substitutional H on the S site in freestanding GaS monolayer by r2SCAN+rVV10 → lowest-energy charge state for a mid-gap Fermi level 0.00 e
an adatom of Sb on free-standing monolayer 1T-ZrSe2 by DFT-HSE06 (remark: such sites, shapes and spins missed their lab check) → z(Sb) − z(outer atomic plane), charge state q = +1 1.59 Å, Bader charge of the Sb atom in charge state +1 0.58 e, total spin magnetisation (q = 0) 1 μB, shortest Sb–Se bond length, charge state 0 2.55 Å, z(Sb) − z(outer atomic plane), charge state q = 0 1.74 Å, Bader charge of the Sb atom in charge state 0 0.30 e
gas-phase dissociation GaH(NMe3) → GaH + NMe3 by CCSD(T)//ωB97X-D3(BJ) (remark: not checked against measurements) → ΔE_diss(0 K) 0.62 eV
a free-standing (100) film of 6 cation layers cut from antipolar orthorhombic (Pbca) Hf0.5Zr0.5O2, indexed on a 10.0 × 5.2 × 5.1 Å cell, Hf and Zr in alternate planes, with 2 × (O replaced by 2 F) on each face per 27 Å² cell by r2SCAN+rVV10 (remark: not checked against measurements) → bulk-referenced out-of-plane strain between cation planes 1 and 2 (labeled from the surface, two-face average) 10.1 %, bulk-referenced out-of-plane strain between cation planes 2 and 3 (labeled from the surface, two-face average) -1.0 %, bulk-referenced out-of-plane strain between cation planes 3 and 4 (labeled from the surface, two-face average) 1.7 %
(100) surface of Si₀.₅Ge₀.₅ in the 2×1 reconstruction with one H at each end of every dimer, etch step (*Ge)(*GeH)(*Si)SiH + H2O(g) → (*GeH)(*Si)SiH(OH) + *GeH (H2O breaking the Si-Ge back bond), Si site with initial bond lengths Si–H 1.49 Å, Si–Si 2.36 Å, Si–Ge 2.40 and 2.45 Å, cleavage of the 2.40 Å bond, 1.22 nm² surface cell by r2SCAN+rVV10 (remark: one random arrangement of the alloy) → Si-O distance at the transition state (a bond that the reaction forms) 1.83 Å, Ge-H distance at the transition state (a bond that the reaction forms) 1.98 Å, scissile O–H bond length in the transition structure 1.08 Å, scissile Si–Ge bond length in the transition structure 3.12 Å, lower limit on the imaginary-mode frequency νi at the saddle point 226 1/cm
SrRu₂P₂ [#139], r2SCAN-optimized geometry by r2SCAN + Boltzmann transport with a constant mean free path (remark: not checked against measurements) → orbital MR (B ⊥ I, Bλ = 100 T nm, three-axis average) 0.36 %, orbital MR (B ⊥ I, Bλ = 1000 T nm, three-axis average) 16 %, longitudinal orbital magnetoresistance Δρ/ρ at Bℓ = 100 T nm, averaged over three axes 0.056 %, longitudinal orbital magnetoresistance Δρ/ρ at Bℓ = 1000 T nm, averaged over three axes 1.7 %
diamond cubic silicon, complex of H in an interstitial position and substitutional Ge, charge 0, spin 1/2, about C3v symmetry, nucleus: H with 1 Si at 1.58 Å and 1 Ge at 1.71 Å, part of the defect, 1.71 Å from the atom with the most spin by DD-PBE0 on HSE06 geometries (remark: this charge is never the stable one; probably depends on the cell's size) → ¹H isotropic hyperfine coupling constant -27.8 MHz, electron–nuclear dipolar coupling A_dip of ¹H (A∥ = A_iso + 2A_dip) 8.35 MHz, ∫(ρ↑ − ρ↓) dV over the atom's Voronoi cell 0.055 electrons
amorphous ternary oxide containing indium and gallium in a mole ratio of 3 to 1, O atom (bonded to 2 In and 1 Ga; to 3 In and 1 Ga without the defect; 2.74 Å from the defect) at an O vacancy holding two H (charge +2; as one H on metal and a hydroxyl; the missing O was bonded to 2 In and 2 Ga; nearest metals Ga at 2.0 Å, In at 2.2 Å, Ga at 2.2 Å, In at 2.7 Å and Ga at 3.4 Å) by LAK on r2SCAN geometries (remark: such values missed their lab check; a learned potential made the glass) → ¹⁷O NMR quadrupolar coupling parameter C_Q -4.42 MHz
gas-phase oxidative addition Ru(Me-amd)2(CO) + H2 → RuH2(Me-amd)2(CO), Me-amd: N,N'-dimethylacetamidinate by PBE0-D3(BJ) on a saddle from the learned potential OrbMol-v2 (remark: not checked against measurements; DFT didn't confirm this saddle) → TS electronic energy relative to the isolated reactants (singlet surface, step 2 of 2) 69.1 kJ mol⁻¹
hydroxylated (1̄11) surface of monoclinic HfO₂, bearing 2.3 terminal and 2.3 bridging OH groups per square nanometre, reaction O-H* + O-Hf(OH)3* → (O)2Hf(OH)2* + H2O (condensation; following O-H* + HfCl4 → O-HfCl3* + HCl and then O-HfCl3* + H2O → O-HfCl2(OH)* + HCl and then O-HfCl2(OH)* + H2O → O-HfCl(OH)2* + HCl and then O-HfCl(OH)2* + H2O → O-Hf(OH)3* + HCl; the grafted Hf is bonded to two O and one OH of the surface), 1.31 nm² simulation cell by ωB97M-V//r2SCAN+rVV10 (remark: not checked against measurements) → energy barrier 1.10 eV, Eb,rev referenced to the adsorbed products 0.21 eV, overall energy barrier including desorption (largest rise from any state to a later one) 2.12 eV
CFI₂ + F channel of gas-phase CF₂I₂ dissociation by B2GP-PLYP-D3(BJ)//ωB97X-D3(BJ) (remark: not checked against measurements) → ΔE_diss(0 K) 4.61 eV
gas-phase dissociative ionization e⁻ + SiEt2Cl2 → SiEtCl2⁺ + C2H5 + 2 e⁻ by B2GP-PLYP-D3(BJ)//ωB97X-D3(BJ) (remark: not checked against measurements) → thermochemical reaction threshold ΔE(0 K) 10.85 eV
gas-phase reaction Sc2Cp4Cl2 → 2 ScCp2Cl by RPBE//PBE0-D3(BJ) (remark: not checked against measurements) → heat of dissociation at 298 K 59.8 kJ mol⁻¹
aqueous Si–N bond hydrolysis in the silicon nitride model cluster Si(NH₂)₂F-NHSiH₃ with assistance from H₂PO₄⁻, 3 additional explicit H₂O, etchant at 1 mol L⁻¹, associative reaction path by B3LYP-D4/C-PCM (remark: this method missed its lab check; ωB97M-V's Si-N barriers are far below those from measured etch rates) → free energy rise between the two structures that determine the ωB97M-V barrier (25 °C) 30.4 kJ mol⁻¹
MgZn2-type Na₂Ba, r2SCAN-optimized geometry by DFT-PBEsol (remark: a lower, magnetic state may exist) → mean Fermi velocity vF 3.33 ×10⁵ m/s
organosilicate glass (SiCOH) in porous form (methyl:Si = 2:3, cell formula Si₂₇C₁₈O₄₅H₅₄), one HF molecule, diffusion bottleneck in a single cell, its center 2.59 Å from the closest atom of the guest-free glass, closest contact d(H–O) = 2.27 Å by PBE0-D3(BJ) on r2SCAN+rVV10 geometries (remark: not checked against measurements; the glass is a bond-switching model; a lower path may be missing) → activation energy for permeation, from the gas phase to the top of the easiest path through the glass -0.16 eV, bottleneck energy of the easiest diffusion path through the glass, relative to the most stable site 0.30 eV
IGZO (InGaZnO₄) [#10], complex of a Zn-on-Ga antisite defect and Sn incorporated on the Ga sublattice, ordered cations, ground-state configuration in each charge state by DFT-HSE06 (remark: the supercell may bias an open shell's anisotropy; not checked against measurements) → gradient of formation energy against tensile biaxial strain, (001) plane, charge +1, p-type limit (EF at VBM) -35 meV/%, strain coefficient of the formation energy for uniaxial stress along [100], tension positive, charge state q = +1, EF = VBM -5 meV/%
SiI4 adsorbed on Si-terminated ZrSi2(021) (axes c < a < b) by detailed balance with unit sticking on rev-vdW-DF2 (remark: this method missed its lab check on binding energies; some starts fell apart, so it may be short-lived) → log10 of the desorption rate constant in s⁻¹ at 200 °C 0.0, log10 of the desorption rate constant in s⁻¹ at 300 °C 2.9, log10 of the desorption rate constant in s⁻¹ at 400 °C 4.9
tetragonal (P4mm) BaTiO₃(001) sandwiched between SrO-terminated SrRuO₃(001) electrodes under short-circuit conditions, 17 cation planes thick, ending in TiO2, cubic perovskite SrRuO3 strained to fit the film, abrupt single-domain model, with Zr in place of all the outermost cations at its top interface, polarized toward the top interface, planes counted from the interface that the polarization points away from by r2SCAN+rVV10 (remark: not checked against measurements) → cation–anion polar displacement along the film normal in cation plane 7 0.12 Å, cation–anion polar displacement along the film normal in cation plane 8 0.09 Å, cation–anion polar displacement along the film normal in cation plane 9 0.11 Å, cation–anion polar displacement along the film normal in cation plane 10 0.10 Å, cation–anion polar displacement along the film normal in cation plane 11 0.12 Å, cation–anion polar displacement along the film normal in cation plane 12 0.10 Å
otherwise H-covered GaN(0001), reaction NH2* + H* → NH* + H2(g) (elimination from an adsorbed fragment; the group's H leaves with the other site's H) at two neighbouring top atoms (Ga-NH2 and Ga-H), H on three top atoms in four, 1.05 nm² cell by RPBE//r2SCAN+rVV10 (remark: not checked against measurements; the surface rearranged as it relaxed) → reaction energy including product desorption 1.06 eV, ΔE_rxn (adsorbed products, before desorption) 1.10 eV, desorption energy of the gas-phase product -0.04 eV
reaction Co(Me-amd)2* + H* → Co(Me-amd)* + HMe-amd* on Co/Si-terminated CoSi(100), HMe-amd: N,N'-dimethylacetamidine, Me-amd: N,N'-dimethylacetamidinate by harmonic transition-state theory on rev-vdW-DF2 (remark: this method missed its lab check on barriers; the barrier may be too low, as DFT didn't follow the whole path; the barrier may be far too high, as the path may not begin at the reactant's lowest pose) → log₁₀(k1/s⁻¹), forward step, per site with θ = 1 for each adsorbed reactant, T = 200 °C -0.6, log₁₀(k1/s⁻¹), forward step, per site with θ = 1 for each adsorbed reactant, T = 300 °C 1.8, log₁₀(k1/s⁻¹), forward step, per site with θ = 1 for each adsorbed reactant, T = 400 °C 3.5, common logarithm of the rate constant of the back reaction in s⁻¹ per site, at 300 °C and unit coverages 5.6
dried amorphous SiO2, with strained, exposed Si and 1.4 free OH per nm², reaction SiH3Cl → SiH3* + Cl* (opening one of the surface's Si-O bonds), 1.45 nm² cell, gas at 10 Pa by transition-state theory on ωB97M-V//r2SCAN+rVV10 (remark: r2SCAN+rVV10 missed its lab check on sticking probabilities; an unconfirmed saddle; one patch of a glass that a learned potential made; the product can fall back, so it assumes a further step that takes 1 s; the slab has a lower form; with estimated vibrations) → common logarithm of the net per-site reaction rate in s⁻¹ at 150 °C, competition from other reactions ignored 1.2, common logarithm of the net per-site reaction rate in s⁻¹ at 250 °C, competition from other reactions ignored -0.2, common logarithm of the net per-site reaction rate in s⁻¹ at 350 °C, competition from other reactions ignored -2.1, common logarithm of the net per-site reaction rate in s⁻¹ at 450 °C, competition from other reactions ignored -3.6
tantalum disilicide (TaSi₂) [#181], (101̄2) facet, outer planes as cut: Si/Si2/Si/TaSi at depths of 0.0/0.5/0.9/1.3 Å by RPBE//rev-vdW-DF2 (remark: not checked against measurements) → work function 4.84 eV; vs measured: TaSi2 (P6222): work function 4.71 eV (298 K)
wurtzite aluminum nitride, P in an interstitial position, charge state -1, free-carrier scattering neglected, defect concentration 1 × 10²⁰ cm⁻³, directionally averaged by r2SCAN + T-matrix and Boltzmann transport (remark: this method missed its lab check on dopants that give free carriers; the defect's scattering is probably a little low) → lattice thermal conductivity (LTC) at T = 200 K 111 W/(m K), lattice thermal conductivity (LTC) at T = 400 K 74.5 W/(m K), lattice thermal conductivity (LTC) at T = 600 K 58.1 W/(m K)
2H-MoS₂ (space group P63/mmc) doped with 2.3×10²¹ cm⁻³ phosphorus occupying 6.25% of the sulfur sites, bulk layered host at its undoped r2SCAN+rVV10 lattice constants, regularly spaced neutral dopants, without spin-orbit effects by LAK on r2SCAN+rVV10 geometries (remark: the same calculation in HSE06 missed its lab check) → optical (conductivity) effective mass of holes in the c direction (undoped host, RBA, same carrier density) 1.14 mₑ, optical effective mass in the plane normal to c of the pure host with the Fermi level rigidly shifted to give the same hole density 0.899 mₑ
H* on Mo(110) with 4.6 pre-adsorbed CN* per nm², periodic surface cell of 1.75 square nanometres by r2SCAN+rVV10//rev-vdW-DF2 (remark: the same calculation in rev-vdW-DF2 missed its lab check on clean surfaces; the clean surface's cell may differ in width) → ΔΔE_ads vs. clean surface (positive = weaker binding) 0.19 eV
C₂H₂ adsorbate on a clean NiAl(110) substrate, undissociated, 1.08 molecules/nm² by vdW-DF2 → d_min(C_ads-Al_surf) 2.02 Å
product complex of the gas-phase protolysis Ru(dmpd)2 + HCl → Ru(dmpd)Cl + Hdmpd, singlet; Hdmpd: 2,4-dimethyl-1,3-pentadiene, dmpd: 2,4-dimethylpentadienyl by r2SCAN-D4//ωB97X-D3(BJ) (remark: not checked against measurements) → enthalpy relative to the separated reactants at 298 K -66.7 kJ mol⁻¹
gaseous SnClI, name: chloroiodotin by PBE0-D3(BJ)//ωB97X-D3(BJ) (remark: not checked against measurements; probably a little low, as the bonds to iodine come out too short) → vertical electron affinity 1.52 eV, vertical detachment energy (VDE) of the anion 1.83 eV
the gas-phase addition MoO2Br2 + BH3 → MoH(O)(BH2O)Br2 by ωB97M-V//ωB97X-D3(BJ) (remark: not checked against measurements) → heat of reaction ΔH at 298 K -95.0 kJ mol⁻¹, ΔG of reaction at 100 °C and 1 bar -46.1 kJ mol⁻¹, ΔG of reaction at 200 °C and 1 bar -32.4 kJ mol⁻¹, ΔG of reaction at 300 °C and 1 bar -18.7 kJ mol⁻¹, ΔG of reaction at 400 °C and 1 bar -5.1 kJ mol⁻¹
the reaction TaNF4* → TaNF3* + F* on N-terminated ε-TaN(10-11) by harmonic transition-state theory on r2SCAN+rVV10//rev-vdW-DF2 (remark: the same calculation in rev-vdW-DF2 missed its lab check on barriers) → log₁₀ of the forward rate constant kf (s⁻¹) at 200 °C 10.0, log₁₀ of the forward rate constant kf (s⁻¹) at 300 °C 10.5, log₁₀ of the forward rate constant kf (s⁻¹) at 400 °C 10.9, common logarithm of the rate constant of the back reaction in s⁻¹ per site, at 300 °C and unit coverages 0.7
gaseous SiCl3(NEtMe) by PBE0-D3(BJ) → molecular dipole moment 2.71 D, energy of the highest occupied molecular orbital -7.15 eV, calculated HOMO–LUMO gap 6.84 eV, ZPE 307.8 kJ mol⁻¹, molar entropy under standard conditions of pressure, 298 K 444 J/(mol K), harmonic IR peak position of the most intense band 582 1/cm